Calculated properties

We ran r2SCAN with HSE06 band edges on a scandium-on-magnesium antisite in MgSc₂S₄ (Fd-3m, cubic) (Δμ at the growth limit of lowest defect ΔHf) and found that its formation energy for EF in the middle of the band gap is -0.17 eV.